First-principles data

CsK2BSe3 (space group Pmmn)
functional: r²SCAN+rVV10
electron effective mass along c: 0.35 m_e
effective electron mass in the a direction: 0.43 m_e
electron effective mass along b: 0.66 m_e

RbSrInO3 (space group Cmcm)
functional: r2SCAN
electron effective mass along c: 0.38 m_e
electron effective mass along b: 0.38 m_e
effective electron mass in the a direction: 0.41 m_e